Computed values

vacuum-separated Hf$_{0.5}$Zr$_{0.5}$O$_2$ (-111) slab containing 6 cation layers and constructed from the monoclinic structure (space group P21/c), Hf planes alternating with Zr planes, H$_2$O coverage: 2 per 44 Å² cell on each face by r2SCAN+rVV10 (remark: not checked against measurements) → in-plane surface stress τ in the direction of the 6.73 Å cell vector (positive in tension) 1.82 N/m, surface stress component perpendicular to the 6.73 Å axis (positive in tension) 2.14 N/m, magnitude of the surface shear stress along the 6.73 Å cell edge 0.64 N/m